Simulation summary

surface step Ru(acac)3* + O* → Ru(acac)2* + CH3C(O)2CHC(CH3)O* on the ruthenium (10-11) surface, acac: acetylacetonate
functional: rev-vdW-DF2
remark: the saddle is only one stage's, and another may be higher; the barrier may be far too high, as the path may not begin at the reactant's lowest pose; DFT didn't follow the whole path
r(Ru···O) of the scissile bond in the transition structure: 2.97 Å
C···O distance in the TS geometry (bond making): 1.49 Å
ν_imag of the transition state (magnitude, slab frozen): 112 cm⁻¹
net Bader charge of the adsorbate at the transition state: -2.13 e
zero-point vibrational energy correction to the forward reaction barrier: 0.06 eV